Simulation summary

Compound	Space group	Case	Functional	Remark	Result
tetragonal SrPdRuGe₂	I4̄m2	point defect V_Ru×, 25-atom cell	DFT-r2SCAN	-	electronic DOS in a window of about ±0.4 eV centered on the Fermi energy 0.378 states/eV per atom
CdAt3	C2	neutral At vacancy (site 3 of 4), 32-atom cell	DFT-HSE06	-	theoretical energy gap between occupied and unoccupied states 0.977 eV; cell spin magnetic moment 1 μB; largest local magnetic moment (spin contribution) 0.113 μB
tetragonal NiCuZnAl	P4mm	point defect Cu_Zn×, 32-atom cell	DFT-r2SCAN	-	electronic DOS in a window of about ±0.4 eV centered on the Fermi energy 0.347 states/eV per atom
tetragonal Mg₂Rh	I4/mmm	-	DFT-r2SCAN	-	electronic DOS in a window of about ±0.2 eV centered on the Fermi energy 0.308 states/eV per atom; mean Fermi velocity ⟨v_F⟩ 7.753 10⁵ m/s
Sc2HfRu3	P4/mmm	(101) surface, 9.1 Å film	DFT-HSE06	-	theoretical band gap 0.00 eV
orthorhombic TaIr (100)	Pmma	6.9 Å film	r2SCAN+SOC	-	electronic DOS in a window of about ±0.2 eV centered on the Fermi energy 1.124 states/eV per atom
orthorhombic LuZn₂ (110)	Imma	9.1 Å film	DFT-PBEsol	-	theoretical band gap 0.00 eV
trigonal HfP₂O₆Cl₂	P3̄m1	-	SCAN+rVV10	-	m_h* (harmonic average over directions) 4.756 m_0
tetragonal sodium zinc arsenate	I4̄	-	SevenNet-l3i5 (machine-learned potential)	-	lowest optical-branch frequency at the BZ center (negative for an imaginary mode) 114.0 cm^-1
rhombohedral Bi2Se3	R-3m	C substituting for Se (3-fold site), 4.76% C	DFT (LDA)	doubtful: the moment doesn't fit the electron count, so bands are partly filled on this k-mesh	cell spin magnetic moment 0.570 μB; largest local magnetic moment (spin contribution) 0.265 μB
monoclinic GaAl₂Sb₃ (010)	Cc	19.5 Å film	DFT (LDA)	-	electron affinity χ 4.33 eV
CuInTe2	I-42d	Ni substituting for Cu, 1 in 10	DFT (LDA)	doubtful: the moment doesn't fit the electron count, so bands are partly filled on this k-mesh	cell spin magnetic moment 0.550 μB; largest local magnetic moment (spin contribution) 0.364 μB
orthorhombic LaFeSi₂ (100)	Cmcm	6.2 Å film	DFT-HSE06	-	electronic DOS in a window of about ±0.2 eV centered on the Fermi energy 0.373 states/eV per atom; near-E_F spin polarization 2.39 %; largest local magnetic moment (spin contribution) 3.022 μB
monoclinic TaPt₃Ni	C2/c	-	DFT-r2SCAN	-	smallest interatomic separation 2.704 Å
tetragonal Hf₂ZrGeO₈	I4̄2m	point defect V_O× (3-fold site), 24-atom cell, from the pure elements	DFT (LDA)	doubtful: it includes the strain energy of another functional's geometry	E_f 6.99 eV
monoclinic ordered InTa₀.₅Nb₀.₅O₄	C2	-	DFT-r2SCAN	-	E_mix (ref. InTaO₄ and InNbO₄, both C2) 0.570 meV atom⁻¹